Computed values

## La3ZnO (space group Imma), neutral Zn vacancy, 30-atom cell
LDA results
electronic density of states near the Fermi level (within about 0.4 eV): 0.773 states/eV per atom

## NaLi₂LaP₂ (space group P3̄m1), (112̄0) slab, 6.4-Å-thick slab
PET-OMat-S+D3(BJ) (machine-learned potential) results
specific surface energy: 1.2 J/m²

## Zr₂Nb₂CN₃ (space group R3m)
r2SCAN results
enthalpy of formation: -1.4 eV/atom

## TiV₂Mn (space group Immm), (010) slab, 12.4-Å-thick slab
PBEsol results
calculated E_gap: 0.0 eV

## RbKAlF₅ (space group Pmmm), strontium substituting for potassium, 1/4 substitution
PBEsol results
calculated maximum bandgap in the neighbourhood of the Fermi energy: 6.158 eV
calculated energy gap between occupied and unoccupied states: 0.000 eV

## Ti₅TaCo₆ (space group Cmmm)
r2SCAN results
magnetic moment: 0.5 μB per atom

## Ta2NbMoSe8 (space group P-6m2), neutral Se vacancy (site 2 of 4), 36-atom cell
r2SCAN results
electronic density of states near the Fermi level (within about 0.4 eV): 0.438 states/eV per atom

## LiPd2 (space group Fd-3m), neutral Pd vacancy, 24-atom cell, Li-rich
HSE06 results
remark: doubtful: it includes the strain energy of another functional's geometry
energy of formation: 0.5 eV

## zinc-blende ZnS (space group F4̄3m), beryllium substituting for zinc, 1/16 substitution
PBEsol results
ΔE_sub: -0.4 eV

## Ga₃Al₂P₂Sb₃ (space group R3m), (112̄0) slab, 8.3-Å-thick slab
PBEsol results
calculated smallest direct gap: 1.119 eV

## TlIn₄I₅ (space group Immm), neutral missing indium atom (site 2 of 2), 30-atom supercell
HSE06 results
calculated maximum bandgap in the neighbourhood of the Fermi energy: 1.928 eV
calculated energy gap between occupied and unoccupied states: 0.000 eV

## stannite Cu₂FeSnS₄, (100) slab, 8.1-Å-thick slab
MACE-MPA-0 (machine-learned potential) results
remark: not the ground state
specific surface energy: 0.6 J/m²

## Au2Ag (space group I4/mmm)
r2SCAN results
calculated E_gap: 0.0 eV

## BeCdSnPbAs₄ (space group I4̄)
r2SCAN results
volume: 26 Å^3/atom

## LaY₅Sb₆ (space group C2/m), (010) slab, 19.6-Å-thick slab
r2SCAN results
specific surface energy: 1.2 J/m²

## Sc₄SnC₂Se (space group P6̄m2), neutral selenium-on-tin antisite, 32-atom supercell
HSE06 results
electronic density of states near the Fermi level (within about 0.4 eV): 0.145 states/eV per atom